- pristine TiN(100), reaction Mo(CO)6 → Mo(CO)5* + CO* at a full inhibitor layer of 1-hexyne (bound by BuCCH → C6H9* + ½ H2; 5.6 per nm²), cell footprint 1.78 nm², gas pressure set to 10 Pa: transition-state theory on r2SCAN+rVV10 (remark: not checked against measurements; from a constrained structure, not a true saddle; its electronic state is in doubt; the final products' energy is unknown; the inhibitors move aside, over an unknown barrier; with estimated vibrations) log10 of the site-normalized net reaction rate in s⁻¹ at 150 °C, with competing channels neglected -45.0, log10 of the site-normalized net reaction rate in s⁻¹ at 250 °C, with competing channels neglected -36.8, log10 of the site-normalized net reaction rate in s⁻¹ at 350 °C, with competing channels neglected -31.2
- amorphous HfO2 with 6.7 OH per nm², reaction [C5H7O2]* + HfCpCl3 → Cl* + [C5H7O2]Hf(C5H5)Cl2* (HfCpCl3 = trichloro(cyclopentadienyl)hafnium) at a full inhibitor layer of acetylacetone (enol) (bound by Hacac + OH* → C5H7O2* + H2O; 3.3 per nm²), 1.19 nm² cell, gas at 10 Pa: transition-state theory on rev-vdW-DF2//r2SCAN+rVV10 (remark: not checked against measurements; from a constrained structure, not a true saddle; in the adsorbed product the ligand only bridges to the surface; one patch of a glass that a learned potential made; the product can fall back, so it assumes a further step that takes 1 s; the true top may be higher; with estimated vibrations) log10 of the site-normalized net reaction rate in s⁻¹ at 150 °C, with competing channels neglected -14.3, log10 of the site-normalized net reaction rate in s⁻¹ at 250 °C, with competing channels neglected -14.2, log10 of the site-normalized net reaction rate in s⁻¹ at 350 °C, with competing channels neglected -14.3
- clean (0001) surface of ruthenium, reaction Ru(acac)2(CO)2 → Ru(acac)2(CO)* + CO* (Ru(acac)2(CO)2 = bis(acetylacetonato)dicarbonylruthenium) at a full inhibitor layer of acetic acid (bound by AcOH → C2H3O2* + ½ H2; 7.6 per nm²), cell footprint 1.57 nm², gas pressure set to 10 Pa: transition-state theory on optB88-vdW//r2SCAN+rVV10 (remark: not checked against measurements; from a constrained structure, not a true saddle; its electronic state is in doubt; the final products' energy is unknown; the inhibitors move aside, over an unknown barrier; with estimated vibrations) log10 of the site-normalized net reaction rate in s⁻¹ at 150 °C, with competing channels neglected -64.3, log10 of the site-normalized net reaction rate in s⁻¹ at 250 °C, with competing channels neglected -52.7, log10 of the site-normalized net reaction rate in s⁻¹ at 350 °C, with competing channels neglected -44.7
- amorphous SiO2 surface with an OH density of 4.1 nm⁻², reaction [C4H12NSi]* + RuCpEt(CO)2 → [C4H12NSi]Ru(C5H5)Et(CO)* + CO (RuCpEt(CO)2 = dicarbonyl(cyclopentadienyl)(ethyl)ruthenium) at a full inhibitor layer of bis(dimethylamino)dimethylsilane (bound by SiMe2(NMe2)2 + H* → SiC4H12N* + C2H7N; 2.1 per nm²), less one molecule per cell,, cell footprint 1.45 nm², gas pressure set to 10 Pa: transition-state theory on rev-vdW-DF2//r2SCAN+rVV10 (remark: not checked against measurements; an unconfirmed saddle; one patch of a glass that a learned potential made; the reference layer relaxed to a lower form; the slab has a lower form; with estimated vibrations) log10 of the site-normalized net reaction rate in s⁻¹ at 150 °C, with competing channels neglected -24.2, log10 of the site-normalized net reaction rate in s⁻¹ at 250 °C, with competing channels neglected -19.8, log10 of the site-normalized net reaction rate in s⁻¹ at 350 °C, with competing channels neglected -16.8
- clean (110) surface of tungsten, reaction Hf(OiPr)4 → Hf(OiPr)3* + OiPr* (Hf(OiPr)4 = tetraisopropoxohafnium) at a full inhibitor layer of aniline (bound by aniline → C6H6N* + ½ H2; 2.7 per nm²), cell footprint 1.48 nm², gas pressure set to 10 Pa: transition-state theory on rev-vdW-DF2//r2SCAN+rVV10 (remark: not checked against measurements; the product can fall back, so it assumes a further step that takes 1 s; with estimated vibrations) log10 of the site-normalized net reaction rate in s⁻¹ at 150 °C, with competing channels neglected -14.9, log10 of the site-normalized net reaction rate in s⁻¹ at 250 °C, with competing channels neglected -15.6, log10 of the site-normalized net reaction rate in s⁻¹ at 350 °C, with competing channels neglected -16.1
- OH-terminated wz-CoO(0001), 5.7 bridge-bonded OH per nm², a model for cobalt's native oxide, reaction MoCl5 → MoCl4* + Cl* at a full inhibitor layer of butylphosphonic acid (bound by BuPO3H2 → PC4H10O3* + H*; 2.8 per nm²), less one molecule per cell,, cell footprint 1.40 nm², gas pressure set to 10 Pa: transition-state theory on rev-vdW-DF2//r2SCAN+rVV10 (remark: not checked against measurements; a surface atom is drawn up, over an unknown barrier; from a constrained structure, not a true saddle; in the adsorbed product the ligand only bridges to the surface; its electronic state is in doubt; the product can fall back, so it assumes a further step that takes 1 s; this method nearly closes the oxide's gap; with estimated vibrations) log10 of the site-normalized net reaction rate in s⁻¹ at 250 °C, with competing channels neglected 4.0, log10 of the site-normalized net reaction rate in s⁻¹ at 400 °C, with competing channels neglected 1.9, log10 of the site-normalized net reaction rate in s⁻¹ at 550 °C, with competing channels neglected -0.9
- clean (110) surface of molybdenum, reaction [C8H17O3P]H* + MoCl5 → [C8H17O3P]MoCl4* + HCl at a full inhibitor layer of octylphosphonic acid (bound by OctPO3H2 → PC8H18O3* + ½ H2; 5.9 per nm²), less one molecule per cell,, cell footprint 1.54 nm², gas pressure set to 10 Pa: transition-state theory on rev-vdW-DF2//r2SCAN+rVV10 (remark: not checked against measurements; a higher saddle may lie on the way; each molecule is taken to wait as the bound ion; from a constrained structure, not a true saddle; the adsorbed precursor is ionized, so this holds only at about one per cell; the reference layer relaxed to a lower form; with estimated vibrations) log10 of the site-normalized net reaction rate in s⁻¹ at 250 °C, with competing channels neglected -5.0, log10 of the site-normalized net reaction rate in s⁻¹ at 400 °C, with competing channels neglected -3.9, log10 of the site-normalized net reaction rate in s⁻¹ at 550 °C, with competing channels neglected -3.3
- clean (001) surface of C54-TiSi2, reaction Hf(NMe2)4 → C8H23HfN4* + H* (by C-H scission; Hf(NMe2)4 = tetrakis(dimethylamido)hafnium) at a full inhibitor layer of 3-hexyne (bound by hexyne → C6H9* + H*; 2.6 per nm²), less one molecule per cell,, cell footprint 1.57 nm², gas pressure set to 10 Pa: transition-state theory on rev-vdW-DF2//r2SCAN+rVV10 (remark: not checked against measurements; assumes that the H is carried off; from a constrained structure, not a true saddle; the slab has a lower form; with estimated vibrations) log10 of the site-normalized net reaction rate in s⁻¹ at 150 °C, with competing channels neglected -1.3, log10 of the site-normalized net reaction rate in s⁻¹ at 250 °C, with competing channels neglected -2.2, log10 of the site-normalized net reaction rate in s⁻¹ at 350 °C, with competing channels neglected -3.0
- fluorine-functionalized amorphous Al2O3 at a coverage of 7.2 F/nm², reaction Ru(tmm)(CO)3 → Ru(tmm)(CO)2* + CO (Ru(tmm)(CO)3 = tricarbonyl(trimethylenemethane)ruthenium) at a full inhibitor layer of (dimethylamino)trimethylsilane (bound by SiMe3(NMe2) → SiMe3(NMe2)*; 0.9 per nm²), cell footprint 1.11 nm², gas pressure set to 10 Pa: transition-state theory on HSE06-D3(BJ)//r2SCAN+rVV10 (remark: not checked against measurements; one patch of a glass that a learned potential made; the slab has a lower form; with estimated vibrations) log10 of the site-normalized net reaction rate in s⁻¹ at 150 °C, with competing channels neglected -11.7, log10 of the site-normalized net reaction rate in s⁻¹ at 250 °C, with competing channels neglected -9.5, log10 of the site-normalized net reaction rate in s⁻¹ at 350 °C, with competing channels neglected -7.9
- hydrogen-passivated Si0.5Ge0.5(100)-(2×1) surface with a single H on every dimer atom, reaction Si-H* + MoF6 → Si-F* + MoHF5, cell footprint 1.22 nm², gas pressure set to 10 Pa: transition-state theory on rev-vdW-DF2//r2SCAN+rVV10 (remark: this method missed its lab check on sticking probabilities; an electron probably moves on adsorption; one random arrangement of the alloy; the path was followed in a higher electronic state) log10 of the site-normalized net reaction rate in s⁻¹ at 150 °C, with competing channels neglected -4.7, log10 of the site-normalized net reaction rate in s⁻¹ at 250 °C, with competing channels neglected -3.8, log10 of the site-normalized net reaction rate in s⁻¹ at 350 °C, with competing channels neglected -3.2, log10 of the site-normalized net reaction rate in s⁻¹ at 450 °C, with competing channels neglected -2.7
- amorphous MoO3 with 4.1 OH per nm² (a model of molybdenum's native oxide), reaction O-H* + Ru(EtCp)(dmpd) → O-Ru(dmpd)* + EtCpH (Ru(EtCp)(dmpd) = (2,4-dimethylpentadienyl)(ethylcyclopentadienyl)ruthenium), 1.46 nm² cell, gas at 10 Pa: transition-state theory on rev-vdW-DF2//r2SCAN+rVV10 (remark: this method missed its lab check on sticking probabilities; a spin crossing wasn't calculated; an approximate top, which may be no true saddle; an electron probably moves on adsorption; its electronic state is in doubt; one patch of a glass that a learned potential made; the adsorbed molecule is an ion; the path was followed in a higher electronic state; with estimated vibrations) log10 of the site-normalized net reaction rate in s⁻¹ at 150 °C, with competing channels neglected -3.8, log10 of the site-normalized net reaction rate in s⁻¹ at 250 °C, with competing channels neglected -2.7, log10 of the site-normalized net reaction rate in s⁻¹ at 350 °C, with competing channels neglected -2.6, log10 of the site-normalized net reaction rate in s⁻¹ at 450 °C, with competing channels neglected -2.4
- a-Si3N4 with 4.3 NH2/nm² and 4.3 NH/nm², reaction N-H* + Ru(EtCp)2 → N-Ru(EtCp)* + EtCpH (Ru(EtCp)2 = bis(ethylcyclopentadienyl)ruthenium) at a full inhibitor layer of pinacolborane (bound by HBpin + H* → BC6H12O2* + H2; 1.7 per nm²), cell footprint 1.16 nm², gas pressure set to 10 Pa: transition-state theory on rev-vdW-DF2//r2SCAN+rVV10 (remark: not checked against measurements; its edge-sharing tetrahedra may be unusually reactive; one patch of a glass that a learned potential made; the slab has a lower form; with estimated vibrations) log10 of the site-normalized net reaction rate in s⁻¹ at 150 °C, with competing channels neglected -26.1, log10 of the site-normalized net reaction rate in s⁻¹ at 250 °C, with competing channels neglected -20.6, log10 of the site-normalized net reaction rate in s⁻¹ at 350 °C, with competing channels neglected -17.3
- disordered RuO2 layer on Ru(0001), with 3.8 OH per nm² (a model of ruthenium's native oxide), reaction O-H* + Mo(NtBu)2(NMe2)2 → O-Mo(NtBu)2(NMe2)* + HNMe2 (Mo(NtBu)2(NMe2)2 = bis(tert-butylimido)bis(dimethylamido)molybdenum), 1.57 nm² cell, gas at 10 Pa: transition-state theory on r2SCAN+rVV10 (remark: this method missed its lab check on sticking probabilities; a lower path may exist; includes a change of the surface's moments; one patch of a glass that a learned potential made) log10 of the site-normalized net reaction rate in s⁻¹ at 150 °C, with competing channels neglected 4.0, log10 of the site-normalized net reaction rate in s⁻¹ at 250 °C, with competing channels neglected 4.1, log10 of the site-normalized net reaction rate in s⁻¹ at 350 °C, with competing channels neglected 4.1, log10 of the site-normalized net reaction rate in s⁻¹ at 450 °C, with competing channels neglected 4.0
- amorphous Ta2O5 with 4.7 OH per nm², carrying the product of O-H* + Ru(acac)3 → O-Ru(acac)2* + Hacac, reaction Ru(acac)2* + H2 → RuH(acac)* + Hacac, cell footprint 1.27 nm², gas pressure set to 10 Pa: transition-state theory on HSE06-D3(BJ)//r2SCAN+rVV10 (remark: not checked against measurements; a higher saddle may lie on the way; a structure isn't fully relaxed; an unconfirmed saddle; from a constrained structure, not a true saddle; one patch of a glass that a learned potential made; the slab has a lower form) log10 of the site-normalized net reaction rate in s⁻¹ at 150 °C, with competing channels neglected -6.1, log10 of the site-normalized net reaction rate in s⁻¹ at 250 °C, with competing channels neglected -4.4, log10 of the site-normalized net reaction rate in s⁻¹ at 350 °C, with competing channels neglected -3.3, log10 of the site-normalized net reaction rate in s⁻¹ at 450 °C, with competing channels neglected -2.5
- amorphous WO3 with 4.1 OH per nm² (a model of tungsten's native oxide), reaction Ru(PhEt)(Et-chd) → Ru(PhEt)* + Et-chd (Ru(PhEt)(Et-chd) = (1-ethyl-1,4-cyclohexadiene)(ethylbenzene)ruthenium), 1.46 nm² cell, gas at 10 Pa: transition-state theory on optB88-vdW//r2SCAN+rVV10 (remark: r2SCAN+rVV10 missed its lab check on sticking probabilities; a lower path may exist; an electron probably moves on adsorption; an upper limit; crowded by its periodic images; from a constrained structure, not a true saddle; its electronic state is in doubt; one patch of a glass that a learned potential made; the adsorbed molecule is an ion; with estimated vibrations) log10 of the site-normalized net reaction rate in s⁻¹ at 150 °C, with competing channels neglected 0.8, log10 of the site-normalized net reaction rate in s⁻¹ at 250 °C, with competing channels neglected 2.1, log10 of the site-normalized net reaction rate in s⁻¹ at 350 °C, with competing channels neglected 1.6, log10 of the site-normalized net reaction rate in s⁻¹ at 450 °C, with competing channels neglected 1.1
- clean (111) surface of copper, reaction Co(CO)3(NO) → O* + C3CoNO3*, cell footprint 0.88 nm², gas pressure set to 10 Pa: transition-state theory on rev-vdW-DF2//r2SCAN+rVV10 (remark: this method missed its lab check on sticking probabilities; the product can fall back, so it assumes a further step that takes 1 s) log10 of the site-normalized net reaction rate in s⁻¹ at 150 °C, with competing channels neglected -4.1, log10 of the site-normalized net reaction rate in s⁻¹ at 250 °C, with competing channels neglected -3.7, log10 of the site-normalized net reaction rate in s⁻¹ at 350 °C, with competing channels neglected -4.9, log10 of the site-normalized net reaction rate in s⁻¹ at 450 °C, with competing channels neglected -6.2
- hydroxylated hexagonal La2O3(0001), with 10.0 OH per nm², reaction [C4H9S]* + HfCl4 → Cl* + [C4H9S]HfCl3 at a full inhibitor layer of butanethiol (bound by BuSH + OH* → C4H9S* + H2O; 5.8 per nm²), 1.20 nm² cell, gas at 10 Pa: transition-state theory on r2SCAN+rVV10 (remark: not checked against measurements; a higher saddle may lie on the way; from a constrained structure, not a true saddle; other bonds change too; the slab has a lower form; the surface has many forms, and lower ones may exist; with estimated vibrations) log10 of the site-normalized net reaction rate in s⁻¹ at 150 °C, with competing channels neglected -24.0, log10 of the site-normalized net reaction rate in s⁻¹ at 250 °C, with competing channels neglected -19.9, log10 of the site-normalized net reaction rate in s⁻¹ at 350 °C, with competing channels neglected -17.0
- clean (111) surface of rhodium, reaction Hf(NMe2)4 → C8H23HfN4* + H* (by C-H scission; Hf(NMe2)4 = tetrakis(dimethylamido)hafnium) at a full inhibitor layer of butanethiol (bound by BuSH → C4H9S* + ½ H2; 7.0 per nm²), less one molecule per cell,, cell footprint 0.99 nm², gas pressure set to 10 Pa: transition-state theory on rev-vdW-DF2//r2SCAN+rVV10 (remark: not checked against measurements; a surface atom is drawn up, over an unknown barrier; from a constrained structure, not a true saddle; its electronic state is in doubt; r2SCAN+rVV10's magnetism here may be an artefact; the final products' energy is unknown; the reference layer relaxed to a lower form; with estimated vibrations) log10 of the site-normalized net reaction rate in s⁻¹ at 150 °C, with competing channels neglected -51.5, log10 of the site-normalized net reaction rate in s⁻¹ at 250 °C, with competing channels neglected -43.0, log10 of the site-normalized net reaction rate in s⁻¹ at 350 °C, with competing channels neglected -37.1
- hydroxylated monoclinic ZrO2(-111) with 4.5 bridging OH nm⁻², reaction O-H* + MoCl5 → O-MoCl4* + HCl at a full inhibitor layer of ethanol (bound by EtOH + OH* → C2H5O* + H2O; 4.5 per nm²), less one molecule per cell,, cell footprint 1.33 nm², gas pressure set to 10 Pa: transition-state theory on optB88-vdW//r2SCAN+rVV10 (remark: not checked against measurements; with estimated vibrations) log10 of the site-normalized net reaction rate in s⁻¹ at 250 °C, with competing channels neglected 4.1, log10 of the site-normalized net reaction rate in s⁻¹ at 400 °C, with competing channels neglected 4.1, log10 of the site-normalized net reaction rate in s⁻¹ at 550 °C, with competing channels neglected 4.0
- clean (0001) surface of cobalt, reaction Ru(EtCp)(dmpd) → Ru(EtCp)* + dmpd* (Ru(EtCp)(dmpd) = (2,4-dimethylpentadienyl)(ethylcyclopentadienyl)ruthenium), cell footprint 0.84 nm², gas pressure set to 10 Pa: transition-state theory on r2SCAN+rVV10 (remark: this method missed its lab check on sticking probabilities; a lower, reacted state exists; crowded by its periodic images; the product can fall back, so it assumes a further step that takes 1 s; with estimated vibrations) log10 of the site-normalized net reaction rate in s⁻¹ at 150 °C, with competing channels neglected 4.2, log10 of the site-normalized net reaction rate in s⁻¹ at 250 °C, with competing channels neglected 4.1, log10 of the site-normalized net reaction rate in s⁻¹ at 350 °C, with competing channels neglected 3.9, log10 of the site-normalized net reaction rate in s⁻¹ at 450 °C, with competing channels neglected 3.0